F interstitial at the interface between C49-TiSi$_2$(010) and Si$_{0.5}$Ge$_{0.5}$(001), 1.62 x 10^14 cm^-2
functional: HSE06
remark: another sort of site lies lower; an idealized interface; the same calculation in r2SCAN failed its lab check
Schottky barrier height for electrons: 0.51 eV
p-type Schottky barrier height: 0.42 eV

I4/mcm CuAl2(110) on F-43m SiC(110)
functional: r2SCAN+rVV10 with HSE06 band edges
remark: this method failed a lab check: a barrier's change between two metals on one substrate
n-SBH: 0.52 eV
p-SBH: 1.71 eV

Mo$_3$Si/Si (111) interface, with segregated As
functional: r2SCAN with HSE06 band edges
remark: this method failed its lab check
n-SBH: 0.89 eV
p-SBH: 0.23 eV

cubic ScPt (110)/cubic ZnGa$_2$O$_4$ (110)
functional: r2SCAN+rVV10 with HSE06 band edges
remark: this method failed a lab check: a barrier's change between two metals on one substrate
n-SBH: 0.87 eV
p-SBH: 3.55 eV

4H-SiC channel with an a-Al$_{0.7}$Sc$_{0.3}$O$_{1.5}$ dielectric
functional: r2SCAN with hybrid band edges
remark: a learned potential made the glass; this method failed a lab check: barrier for electrons
conduction band discontinuity ΔE$_c$ (positive if higher in the insulator): 1.155 eV

Co (0001) on top of SnO$_2$ (101) (rutile structure)
functional: r2SCAN+rVV10 with HSE06 band edges
n-SBH: -0.05 eV

ML WSe$_2$ channel with an a-Ge$_{0.9}$Zr$_{0.1}$O$_2$ dielectric
functional: r2SCAN with hybrid band edges
remark: a learned potential made the glass; this method failed its lab check
conduction band discontinuity ΔE$_c$ (positive if higher in the insulator): 0.016 eV
valence band discontinuity ΔE$_v$ (positive if higher in the semiconductor): 4.746 eV

NbCr$_2$/SiGe (110) interface
functional: r2SCAN with HSE06 band edges
remark: this method failed its lab check
n-SBH: 0.61 eV
p-SBH: 0.42 eV

P-31m Ta2N(10-10) on P21/m HfS3(001)
functional: r2SCAN+rVV10 with HSE06 band edges
remark: this method failed a lab check: a barrier's change between two metals on one substrate
n-SBH: 0.16 eV
p-SBH: 1.78 eV

LaC$_2$/SiGe (001) interface
functional: r2SCAN with HSE06 band edges
remark: this method failed its lab check
n-SBH: 0.42 eV
p-SBH: 0.61 eV

Pm-3n V3Sn(111) on P-3m1 Pd3P2S8(0001)
functional: r2SCAN+rVV10 with HSE06 band edges
remark: this method failed a lab check: a barrier's change between two metals on one substrate
n-SBH: 0.93 eV
p-SBH: 1.59 eV

Sb (0001) on top of CaF$_2$ (110) (fluorite structure)
functional: r2SCAN+rVV10 with HSE06 band edges
n-SBH: 5.29 eV

ScCu$_2$Ga/Ge (110) interface
functional: r2SCAN with HSE06 band edges
remark: this method failed its lab check
n-SBH: 0.49 eV
p-SBH: 0.16 eV

cubic La (100)/monoclinic HfZrO$_4$ (001) [ferroelectric hafnia (100)]
functional: r2SCAN+rVV10 with HSE06 band edges
remark: this method failed a lab check: a barrier's change between two metals on one substrate
n-SBH: 1.25 eV
p-SBH: 4.47 eV

Nb$_3$Ir/α-Ga$_2$O$_3$ (11$\bar{2}$0) interface
functional: r2SCAN with HSE06 band edges
remark: this method failed its lab check
n-SBH: 0.62 eV
p-SBH: 4.01 eV

GaN channel with an a-Ba$_2$Lu$_2$O$_5$ dielectric
functional: r2SCAN with hybrid band edges
remark: a learned potential made the glass; this method failed a lab check: barrier for electrons
conduction band discontinuity ΔE$_c$ (positive if higher in the insulator): 1.771 eV

cubic ScPd$_3$ (100)/cubic Si (100)
functional: r2SCAN+rVV10 with HSE06 band edges
remark: this method failed a lab check: a barrier's change between two metals on one substrate
n-SBH: 0.76 eV
p-SBH: 0.35 eV

CoSi/3C-SiC (110) interface
functional: r2SCAN with HSE06 band edges
remark: this method failed its lab check
n-SBH: 0.73 eV
p-SBH: 1.49 eV
experiment: CoSi on SiC (α): Schottky barrier for electrons = 1.05 eV (n-type, polycrystalline silicide contact)

I4/mcm CuAl2(101) on Pm-3m Ca3BiN(100)
functional: r2SCAN+rVV10 with HSE06 band edges
remark: this method failed a lab check: a barrier's change between two metals on one substrate
n-SBH: 0.63 eV

MoB/AlGaAs$_2$ (001) interface
functional: r2SCAN with HSE06 band edges
remark: this method failed its lab check
n-SBH: 1.00 eV
p-SBH: 0.74 eV

cubic RhSi (110)/cubic GaAs (110)
functional: r2SCAN+rVV10 with HSE06 band edges
remark: this method failed a lab check: a barrier's change between two metals on one substrate
n-SBH: 0.71 eV
p-SBH: 0.59 eV

hexagonal Lu (10$\bar{1}$0)/tetragonal AlInP$_2$ (100) [zincblende (110)]
functional: r2SCAN+rVV10 with HSE06 band edges
remark: this method failed a lab check: a barrier's change between two metals on one substrate
n-SBH: 0.91 eV
p-SBH: 1.28 eV

ML WS$_2$ channel with an a-Lu$_{0.8}$Hf$_{0.2}$O$_{1.6}$ dielectric
functional: r2SCAN with hybrid band edges
remark: a learned potential made the glass; this method failed its lab check
conduction band discontinuity ΔE$_c$ (positive if higher in the insulator): 2.719 eV
valence band discontinuity ΔE$_v$ (positive if higher in the semiconductor): 1.005 eV

beryllium substitution for indium at the TiN(001)/InP(001) interface, 1.43 x 10^14 cm^-2
functional: HSE06
remark: the Fermi level reaches a band edge; an idealized interface; the same calculation in r2SCAN failed its lab check on Si and Ge
Schottky barrier height for electrons: 1.23 eV
p-type Schottky barrier height: 0.12 eV

Au (001) on top of CaTiO$_3$ (001) (orthorhombic perovskite structure)
functional: r2SCAN+rVV10 with HSE06 band edges
n-SBH: 0.91 eV

ZrGe/AlGaN$_2$ (000$\bar{1}$) interface
functional: r2SCAN with HSE06 band edges
remark: this method failed its lab check
n-SBH: 1.48 eV
p-SBH: 2.70 eV

LaPd$_5$/ZnO (10$\bar{1}$0) interface
functional: r2SCAN with HSE06 band edges
remark: this method failed its lab check
n-SBH: -0.09 eV
p-SBH: 2.59 eV

Ni (001) on top of LaOCl (001) (matlockite structure)
functional: r2SCAN+rVV10 with HSE06 band edges
n-SBH: 1.77 eV

Sn in place of Ge or Si at the interface of Ti5Si3(0001) on Si0.5Ge0.5(111), 1.88×10¹⁴ per cm²
functional: r2SCAN
remark: another sort of site lies lower; an idealized interface; this method failed its lab check
Schottky barrier height for electrons: 0.42 eV
p-type Schottky barrier height: 0.18 eV

TiRe/SiGe (001) interface
functional: r2SCAN with HSE06 band edges
remark: this method failed its lab check
n-SBH: 0.52 eV
p-SBH: 0.52 eV

interfacial Sb occupying the N site at the Pt(311)/GaN(10$\bar{1}$0) contact, 2.02 x 10^14 cm^-2
functional: HSE06
remark: a nearly equal site gives another shift; a lone dopant may differ; an idealized interface; the same calculation in r2SCAN failed its lab check on Si and Ge
Schottky barrier height for electrons: 0.88 eV
p-type Schottky barrier height: 2.31 eV

ZrSi$_2$/GaN (0001) interface
functional: r2SCAN with HSE06 band edges
remark: this method failed its lab check
n-SBH: 0.91 eV
p-SBH: 2.24 eV